## W (110), bare, reaction SiH2(NEt2)2 → SiH(NEt2)2* + H* (SiH2(NEt2)2 = bis(diethylamino)silane) at a full inhibitor layer of butanethiol (bound by BuSH → C4H9S* + ½ H2; 6.1 per nm²), 1.48 nm² supercell, gas pressure 10 Pa
transition-state theory on rev-vdW-DF2//r²SCAN+rVV10 results
remark: not checked against measurements; from a constrained structure, not a true saddle; the final products' energy is unknown; the inhibitors move aside, over an unknown barrier; with estimated vibrations
log10 of the site-normalised net rate (s⁻¹) at 150 °C, parallel reactions not considered: -106.3
log10 of the site-normalised net rate (s⁻¹) at 250 °C, parallel reactions not considered: -86.6
log10 of the site-normalised net rate (s⁻¹) at 350 °C, parallel reactions not considered: -73.3

## bare Rh(111), reaction [C6H5N]H* + Ru(EtCp)2 → [C6H5N]Ru(EtCp)* + EtCpH (Ru(EtCp)2 = bis(ethylcyclopentadienyl)ruthenium) at a full inhibitor layer of aniline (bound by aniline → C6H6N* + ½ H2; 3.0 per nm²), less one molecule per cell,, 0.99 nm² cell, gas at 10 Pa
transition-state theory on r²SCAN+rVV10 results
remark: not checked against measurements; an unconfirmed saddle; r2SCAN+rVV10's magnetism here may be an artefact; the separated products may be too high; with estimated vibrations
log10 of the site-normalised net rate (s⁻¹) at 150 °C, parallel reactions not considered: -17.7
log10 of the site-normalised net rate (s⁻¹) at 250 °C, parallel reactions not considered: -14.6
log10 of the site-normalised net rate (s⁻¹) at 350 °C, parallel reactions not considered: -12.4